Computed values

1. AuPtPdZr in I4̄m2: r2SCAN meta-GGA zirconium electric field gradient (Vzz) -2.44 ×10²¹ V/m², EFG asymmetry (Zr) 0.00, absolute value of the nuclear quadrupole coupling constant of zirconium 10.4 MHz, highest NQR transition frequency for Zr 3.11 MHz, palladium electric field gradient (Vzz) 2.01 ×10²¹ V/m², EFG asymmetry (Pd) 0.00
2. GaZn₂NiSr in P4/mmm: r2SCAN meta-GGA ωp 4.14 eV, root-mean-square Fermi velocity 4.63 ×10⁵ m/s, ρ0λ product 15.5 ×10⁻¹⁶ Ω m², minimum plasma frequency 3.82 eV, max. plasma freq. 4.72 eV, ρ × λ (best axis) 11.8 ×10⁻¹⁶ Ω m²
3. Au6GaGe in P-1: r2SCAN meta-GGA gallium electric field gradient (Vzz) -8.27 ×10²¹ V/m², EFG asymmetry (Ga) 0.44, absolute value of the nuclear quadrupole coupling constant of gallium 34.2 MHz, highest NQR transition frequency for Ga 17.6 MHz, germanium electric field gradient (Vzz) -5.91 ×10²¹ V/m², EFG asymmetry (Ge) 0.09
4. AgSe₃ in I4/mmm: r2SCAN meta-GGA dNN(Se–Se) 2.69 Å, Ag–Se nearest-neighbor distance 2.80 Å
5. K2CuVCl6 in C2: r²SCAN+U+rVV10 effective DOS Nv (T = 300 K) 3.9e+20 per cm³, spacing between the uppermost valence band and the next one of like spin 0.19 eV, energy separation between the spin-up and spin-down valence-band maxima 0.18 eV
6. InZr3F15 in R-3c: r²SCAN + SOC spin-orbit-induced spin splitting in the valence band 0.00 meV, valence-band spin-splitting strength αv 0.00 eV Å, SOC-induced conduction-band spin splitting 0.00 meV, spin-splitting parameter α of the conduction band 0.00 eV Å
7. RhNiNaCl₆ in P3̄1c: HSE06 hybrid DFT largest sphere-integrated Ni moment magnitude 1.70 μ_B
8. Ni₂PbGeO₆ in R3: HSE06 hybrid DFT largest sphere-integrated Ni moment magnitude 1.70 μ_B